Simulation summary

Q: What does r²SCAN+rVV10 give for EtSH adsorbed on bare NiAl(110) (coverage 1.08 per nm², intact)?
A: The net Bader charge of the adsorbate is 0.05 e and the adsorbate-induced work function change is -1.08 eV.

Task: estimate the r²SCAN+rVV10 result for AsH3 adsorbed on the clean Cu2O(111) surface (undissociated, 0.81 molecules/nm²) (remark: distant slab atoms move, so it may depend on the cell's size; the surface is metastable, as it has a lower form).
Answer: net Bader charge of the adsorbate 0.22 e and vacuum level shift ΔE_vac due to adsorption -0.76 eV

Task: estimate the rev-vdW-DF2 result for SiH2F on tetragonal MoSi2(112) with Si termination.
Answer: net Bader charge of the adsorbate -0.01 e, ΔΦ_ads at an area of 1.24 nm² per adsorbate 0.28 eV and largest harmonic frequency of the adsorbed species 2139 cm-1

Q: What does r²SCAN+rVV10 give for NiCp2 adsorbed on bare W(110) (coverage 0.88 per nm², intact) (remark: partly dissociated, with a bond stretched by over 18%)?
A: The net Bader charge of the adsorbate is -2.14 e, the adsorbate-induced work function change is -1.24 eV and the absolute Hirshfeld spin moment of the adsorbate is 0.00 μB.

Task: estimate the rev-vdW-DF2 result for SiH2OCH(CH3)2 on (131)-oriented C54 TiSi2 with a mixed Si/Ti terminating layer (crystal axes chosen so that a < b < c).
Answer: net Bader charge of the adsorbate -0.38 e, ΔΦ_ads at an area of 1.11 nm² per adsorbate -0.44 eV and largest harmonic frequency of the adsorbed species 3018 cm-1

Task: estimate the rev-vdW-DF2 result for cyclo[C(CH3)N(CH3)SiN(CH3)](ads) on Ru(10-11).
Answer: net Bader charge of the adsorbate 0.00 e, ΔΦ_ads at an area of 0.93 nm² per adsorbate -1.24 eV and largest harmonic frequency of the adsorbed species 3030 cm-1

Task: estimate the r²SCAN+rVV10 result for HfCl4 adsorbed on hydroxylated monoclinic HfO2(-111), with 2.3 terminal OH and 2.3 bridging OH per nm² (coverage 0.76 per nm², intact) (remark: partly dissociated, with a bond stretched by over 18%; at best metastable, as a reacted form is lower in r2SCAN+rVV10; a bond of the surface opens).
Answer: net Bader charge of the adsorbate -0.10 e and vacuum level shift ΔE_vac due to adsorption 1.01 eV

Q: What does rev-vdW-DF2 give for RhCp(CO)2 adsorbed on Rh(111) precovered with 5.7 CO per nm² (surface cell area 1.57 nm²)?
A: The net Bader charge of the adsorbate is 0.29 e, the change in work function due to adsorption is -0.98 eV and the largest harmonic frequency of the adsorbed species is 3177 cm-1.

Q: What does r²SCAN+rVV10 give for AlMe2Cl adsorbed on α-quartz SiO2(0001) with 9.7 geminal silanols per nm² (undissociated, 0.70 molecules/nm²)?
A: The net Bader charge of the adsorbate is 0.06 e and the vacuum level shift ΔE_vac due to adsorption is 0.38 eV.

Task: estimate the rev-vdW-DF2 result for Ta((CH3)3CNH)(NH3) adsorbed on N-terminated ε-TaN(10-11).
Answer: net Bader charge of the adsorbate 0.78 e, ΔΦ_ads at an area of 1.12 nm² per adsorbate -1.56 eV and largest harmonic frequency of the adsorbed species 3432 cm-1

Q: What does rev-vdW-DF2 give for HCOO on the (111) surface of molybdenum?
A: The net Bader charge of the adsorbate is -0.76 e, the ΔΦ_ads at an area of 1.2 nm² per adsorbate is -0.28 eV and the largest harmonic frequency of the adsorbed species is 2975 cm-1.

Q: What does rev-vdW-DF2 give for cyclo[CCH(O)CH2CH2CCHCH2CH](ads) on Ir(111)?
A: The net Bader charge of the adsorbate is -0.74 e, the ΔΦ_ads at an area of 1.03 nm² per adsorbate is -1.07 eV and the largest harmonic frequency of the adsorbed species is 2998 cm-1.